DFT results

Formula & System & Functional & Remark & Result \\
\hline
elementary step HCOOH* → HCOO* + H* on F-covered Mo(110) with 10.7 preadsorbed F atoms per nm² & surface cell area 1.12 nm² & harmonic transition-state theory on rev-vdW-DF2 & this method missed its lab check on clean surfaces' barriers; the layer rearranges into a higher form than its reference, and a lower one may exist; the layer has a lower arrangement that the search missed; the barrier may be too high, as the path starts above the reactants' lowest state & log10 of the forward rate constant in s⁻¹ (200 °C) 6.3; log10 of the forward rate constant in s⁻¹ (300 °C) 7.6; log10 of the forward rate constant in s⁻¹ (400 °C) 8.6; log10 of the backward rate constant in s⁻¹ (300 °C, per site at unit coverages) -1.8 \\
reaction Ru(EtCp)(dmpd)* + H* → Ru(dmpd)* + EtCpH* on Ru(0001) & EtCpH: 1-ethylcyclopentadiene, dmpd: 2,4-dimethylpentadienyl & harmonic transition-state theory on RPBE//rev-vdW-DF2 & an adsorbed state has a lower form, perhaps behind a barrier; the path may rise further; only an estimate, as no saddle converged & log10 of the forward rate constant in s⁻¹ (200 °C, per site at unit coverages) -2.3; log10 of the forward rate constant in s⁻¹ (300 °C, per site at unit coverages) 0.0; log10 of the forward rate constant in s⁻¹ (400 °C, per site at unit coverages) 1.7 \\